When *SiH3N(C(CH3)(NCH3))(CH3) → *Me-amd + *SiH3 over Ru(10-15) (Me-amd: N,N'-dimethylacetamidinate) is calculated with harmonic transition-state theory on rev-vdW-DF2 (remark: this method missed its lab check on barriers; it probably has a faster way to split; further bonds break past the saddle), the log₁₀ of the forward rate constant kf (s⁻¹) at 200 °C is 4.6, the log₁₀ of the forward rate constant kf (s⁻¹) at 300 °C is 6.2, the log₁₀ of the forward rate constant kf (s⁻¹) at 400 °C is 7.3, the log10 of the reverse rate coefficient in s⁻¹ per surface site at 300 °C, for unit coverages of the reacting species is 3.5 and the log10 of the reactive uptake coefficient per gas-surface collision at T = 300 °C is 0.0.
When the surface reaction CH3C(CH)O(ads) + O(ads) → CH3C(C)O(ads) + OH(ads) on Mo(321) is calculated with harmonic transition-state theory on RPBE//rev-vdW-DF2, the common logarithm of the rate constant of the forward reaction in s⁻¹ per site, at 200 °C and unit coverages is -1.6, the common logarithm of the rate constant of the forward reaction in s⁻¹ per site, at 300 °C and unit coverages is 0.9, the common logarithm of the rate constant of the forward reaction in s⁻¹ per site, at 400 °C and unit coverages is 2.7 and the log10 of the reverse rate coefficient in s⁻¹ per surface site at 300 °C, for unit coverages of the reacting species is 0.5.
When *CCHCHCO → *CCHCHC + *O over Rh(211) is calculated with harmonic transition-state theory on RPBE//rev-vdW-DF2, the log₁₀ of the forward rate constant kf (s⁻¹) at 200 °C is 0.7, the log₁₀ of the forward rate constant kf (s⁻¹) at 300 °C is 2.8, the log₁₀ of the forward rate constant kf (s⁻¹) at 400 °C is 4.2 and the log10 of the reverse rate coefficient in s⁻¹ per surface site at 300 °C, for unit coverages of the reacting species is 0.8.